Calculated properties

Compound	Space group	System	Functional	E$_{surf}$ [J/m^2]
Hf$_2$N$_2$O(010)	P2$_1$/m, No. 11	d$_{slab}$ = 6.8 Å	r²SCAN+rVV10	1.96